First-principles data

Compound; Case; Method; Shortest nonbonded C···In distance between adsorbate C and surface In [Å]; Largest change in Si-C bond length on adsorption [Å]
SiMe4 adsorbed on bare bixbyite In2O3(111); coverage 0.56 per nm², intact; r2SCAN+rVV10; 3.11; 0.011